{"formula": "rock salt PoSr", "xc": "r²SCAN+SOC", "formation energy [eV per atom]": -1.66}
{"formula": "HfSe3TeZr", "sg": "C2/m, No. 12", "xc": "r²SCAN+rVV10", "remark": "doubtful: it includes the strain energy of another functional's geometry", "formation energy [eV per atom]": -1.41}
{"formula": "WReSeS3", "case": "sheet", "xc": "GGA-PBEsol", "formation energy [eV per atom]": -0.57}
{"formula": "Cd3HgSe2Te2", "sg": "Amm2", "xc": "HSE", "formation energy [eV per atom]": -0.57}